Calculated properties

formula & symmetry & functional & bulk resistivity at room temperature [μΩ-cm] \\
\hline
HfTiCu & P4/nmm & r2SCAN & 33.6 \\